Calculated properties

Task: estimate the DFT-r2SCAN result for the cobalt interstitial in monoclinic HfO2 (total magnetization (μB): 1 for q = 0, 0 for q = -1) (remark: the host also self-traps holes; such energies were too low in their lab check).
Answer: vertical emission energy for radiative hole capture at charge state -1 3.06 eV